Q: What does r2SCAN+rVV10 give for cubic TiN (100) on top of orthorhombic WP2 (111), fit 3?
A: The ideal work of separation is 1.69 J/m^2, the shortest film–substrate distance is 1.79 angstrom and the contact potential difference is -1.83 eV.

Q: What does r2SCAN+rVV10 give for cubic Co2MnSi (110) on top of orthorhombic MoO3 (100) (remark: this method failed a lab check: work of separation)?
A: The ideal work of separation is 1.02 J/m^2.